Computed values

r2SCAN predicts that Mg at the Σ3 (112)[1-10] symmetric tilt grain boundary in bcc W (one solute atom per 0.74 nm²) (remark: not checked against measurements) has a free-surface segregation energy from a substitutional site in bulk W (negative if bound) (solute left where the cleavage finds it) of -1.82 eV.